Computed values

| Compound | Space group | Theory | Volume [Å³ per atom] |
|---|---|---|---|
| Th2Co9Ni8 | R-3m | r²SCAN | 12.7 |